InAg2Sr5 (Fmmm, #69)
functional: optB88-vdW
electronic density of states near the Fermi level (within about 0.4 eV): 0.820 states/eV per atom

BiCu3S4 (Pmn2_1, #31)
functional: DFT (PBEsol)
electronic density of states near the Fermi level (within about 0.4 eV): 0.627 states/eV per atom

Al2AsSb (Cm), Bi substituting for Sb (site 1 of 3), 1 in 8
functional: HSEsol
electronic density of states near the Fermi level (within about 0.4 eV): 0.253 states/eV per atom

AlAg (I4mm, #107)
functional: DFT (PBEsol)
electronic density of states near the Fermi level (within about 0.4 eV): 0.355 states/eV per atom